{"compound": "reaction RhO(MeCp)* → Rh(MeCp)* + O* on Rh(100)", "method": "RPBE//rev-vdW-DF2", "remark": "a bond is so stretched that an adsorbate may be little more than its pieces", "forward activation barrier from the adsorbed reactant [eV]": 0.44}
{"compound": "reaction Ir(EtCp)(chd)* → Ir(cyclo[CH2CHCHCHCHCH])(EtCp)* + H* on Ir(211)", "system": "chd: 1,3-cyclohexadiene", "method": "rev-vdW-DF2", "remark": "this method missed its lab check; an adsorbate's ring lies on the surface, and has nearly left its metal; DFT didn't follow the whole path", "forward activation barrier from the adsorbed reactant [eV]": 0.13}
{"compound": "elementary step AlH₂(CH₃)* + * → AlH(CH₃)* + H* on NiAl(100) with Al termination", "method": "RPBE//rev-vdW-DF2", "forward activation barrier from the adsorbed reactant [eV]": 0.36, "TS energy vs. gas-phase reactant [eV]": -1.93}
{"compound": "SiH₂Cl₂* → SiH₂Cl* + Cl* over Si-terminated CoSi₂(111) in the presence of 0.7 iPr-DAD per nm²", "system": "1.49 nm² cell, iPr-dad: 1,4-diisopropyl-1,4-diazabutadiene", "method": "rev-vdW-DF2", "remark": "this method missed its lab check on clean surfaces' barriers", "forward activation barrier from the adsorbed reactant [eV]": 0.58, "activation energy of the reverse reaction from the separately adsorbed products [eV]": 1.47, "TS energy vs. gas-phase reactant [eV]": 0.14}
{"compound": "reaction Ru(chd)(CO)3* → Ru(cyclo[CH2CHCHCHCHCH])(CO)3* + H* on Ru(10-15) precovered with 5.9 O per nm²", "system": "1.69 nm² cell, chd: 1,3-cyclohexadiene", "method": "RPBE//rev-vdW-DF2", "remark": "a ligand is bound by another atom than usual; the layer rearranges into a higher form than its reference, and a lower one may exist; an adsorbed state may be short-lived; the search may have missed a lower arrangement of the layer; the reactant is unbound in this method, so this means little", "forward activation barrier from the adsorbed reactant [eV]": 1.45}
{"compound": "Mo–N(CH₃)₂ bond scission step Mo((CH₃)₃CN)2(N(CH₃)₂)2* → Mo((CH₃)₃CN)2(N(CH₃)₂)* + N(CH₃)₂* on an Mo(321) surface carrying 16.2 B atoms nm⁻²", "system": "simulation cell of 1.67 nm² in the surface plane", "method": "optB88-vdW//rev-vdW-DF2", "remark": "the same calculation in rev-vdW-DF2 missed its lab check on clean surfaces' barriers; an adsorbed state may be short-lived", "forward activation barrier from the adsorbed reactant [eV]": 0.20}